First-principles data

## a free-standing (001) film of 6 cation layers cut from polar orthorhombic (Pca21) ZrO2, polar axis c, 1×2 cell, with 2 × (OH⁻ added on the positive face and H⁺ added on the negative face), doped with 2 Dy for Zr and 1 O vacancy per 53 Å² cell, dopants in the middle layers
LDA on r2SCAN+rVV10 geometries results
remark: not checked against measurements; the doped film is only metastable; includes a rearrangement of a face
solution energy (taking up bixbyite Dy2O3 and giving off monoclinic ZrO2): -0.155 eV per Dy